Simulation summary

HSEsol predicts that TiSn2O4 in P42/mbc has an enthalpy of formation of -2.1 eV per atom.
r²SCAN predicts that the (21-34) surface of Nd3BiO6 in R-3 has an E_surf of 0.9 J/m^2.